DFT results

Crystal & Space group & System & Theory & Remark & Result \\
\hline
CdHg3ZnSe5 & Imm2 & - & GGA-PBEsol & without LO-TO splitting & top zone-centre optical mode 199 cm^-1 \\
Al$_{4}$Ru$_{5}$Mn(110) surface & P4/mmm & 4.2 Å thin film & GGA-PBEsol & - & near-Fermi-level density of states (DOS, window half-width ≈ 0.2 eV) 1.243 states/eV per atom; spin polarisation in the vicinity of the Fermi level -5.99 %; largest local spin magnetic moment μ$_{spin}$ 2.781 μ_B \\
AlGa$_{2}$Pt$_{2}$ & P-3m1 & Sn at the Ga position, on 1 of 18 sublattice sites & HSE06 hybrid DFT & - & near-Fermi-level density of states (DOS, window half-width ≈ 0.4 eV) 0.162 states/eV per atom \\
Li$_{2}$RbSbBr$_{6}$ & R-3 & - & DFT-LDA & - & electron band mass 0.68 m_0 \\
TaHfVC$_{3}$ & P3m1 & neutral Hf vacancy, 24-atom simulation cell & MVS & - & near-Fermi-level density of states (DOS, window half-width ≈ 0.4 eV) 0.321 states/eV per atom \\
inverse trirutile V$_{2}$WO$_{6}$(001) surface & - & 12.9 Å thin film & HSE06 hybrid DFT & doubtful: it includes the strain energy of another functional's geometry & surface energy 1.47 J/m^2 \\
ZnAu$_{2}$Ni & P4/mmm & neutral Ni antisite on the Au site, 32-atom simulation cell & N12 & - & near-Fermi-level density of states (DOS, window half-width ≈ 0.4 eV) 0.503 states/eV per atom \\
La$_{8}$Sb$_{5}$Te & I-4 & - & DFT-LDA & - & near-Fermi-level density of states (DOS, window half-width ≈ 0.4 eV) 0.970 states/eV per atom \\
GaPd$_{2}$MgSr & I-4m2 & Al at the Ga position, on 1 of 5 sublattice sites & r2SCAN+SOC & - & ΔE$_{sub}$ -0.07 eV \\
Ti$_{3}$HfAs$_{2}$P$_{2}$ & P3m1 & - & r2SCAN+SOC & - & near-Fermi-level density of states (DOS, window half-width ≈ 0.4 eV) 0.378 states/eV per atom \\
rock-salt ThC & Fm-3m & B substituting for C, 1 in 16 & optPBE-vdW & - & near-Fermi-level density of states (DOS, window half-width ≈ 0.4 eV) 0.529 states/eV per atom \\
RuHfGe & Cc & Bi at the Ge position (next to 3 Hf and 6 Ru), on 1 of 12 sublattice sites & BEEF-vdW & doubtful: it includes the strain energy of another functional's geometry & ΔE$_{sub}$ 2.37 eV \\
CrAg$_{2}$Br$_{6}$ & R-3 & two-dimensional crystal, 1L nanosheet & r2SCAN+rVV10+SOC & - & ionization potential 6.50 eV \\
Au$_{2}$Nb & P6/mmm & - & MS0 & - & near-Fermi-level density of states (DOS, window half-width ≈ 0.4 eV) 0.333 states/eV per atom \\
LuSeO$_{3}$F & P2$_{1}$/m & Br at the O position (3-fold site), on 1 of 12 sublattice sites & GGA-PBEsol & doubtful: differences from other cells or methods may come from unequal k-meshes, smearings or other settings & largest local spin magnetic moment μ$_{spin}$ 0.195 μ_B \\
TiScP & P4/nmm & neutral Ti antisite on the P site, 48-atom simulation cell & GGA-PBEsol & - & near-Fermi-level density of states (DOS, window half-width ≈ 0.4 eV) 0.856 states/eV per atom \\